Simulation summary

Crystal & Space group & System & Method & Computed energy gap [eV] & lab value \\
\hline
Cd2MgBeS2Se2 & Pm & - & r2SCAN+D3(BJ) & 2.30 & - \\
Al$_{2}$SnI$_{6}$ & R3 & - & HSE06+D3 & 2.79 & - \\
wurtzite Si$_{0.5}$Ge$_{0.5}$ & - & -2.4% biaxial strain parallel to (0001) & M08-HX & 2.74 & Si0.5Ge0.5 (alloy, amorphous): optical gap = 1.45 eV (film, hydrogenated a-Si,Ge:H, about 50 at.% Ge, glow discharge, Tauc plot) \\
wurtzite lithium chloride & - & - & TASK & 9.37 & LiCl (rock-salt, Fm-3m): band gap = 9.5 eV (approximate) \\
BaGeP$_{2}$ & I$\bar{4}$2d & - & GW (G0W0@r2SCAN) & 1.28 & - \\
SrYAgS3 & Cmcm & - & HSE & 2.68 & - \\
YIrSi$_{3}$ & I4mm & - & HSE & 0.00 & - \\
Ga$_{3}$AlNP$_{3}$ & Pmm2 & - & evGW@r2SCAN & 1.80 & - \\